PBEsol, from the Fermi surface run on ThCoAl (space group C2/m) finished: mean free-carrier plasma frequency ωpl = 3.00 eV
r2SCAN+rVV10 run on Cs3SbSe4 (space group P2_1/m) finished: frequency ω of the phonon with the highest Raman intensity = 214 cm-1, Raman efficiency of the most intense line above 50 cm⁻¹ = 5012.8 10⁻⁹ per cm and steradian, Raman efficiency summed over all non-longitudinal modes above 50 cm⁻¹ = 11448.1 10⁻⁹ per cm and steradian, fraction of the total integrated Raman intensity in the strongest peak = 44 %, highest Γ-point phonon frequency without LO–TO splitting = 268 cm-1
r2SCAN meta-GGA run on PrIr2Be2 (space group Fddd) finished: formation energy from the elements = -0.6 eV per atom
r2SCAN meta-GGA run on Cs2OsO4 (space group Pnma) finished: magnetic moment per atom = 0.0 Bohr magnetons per atom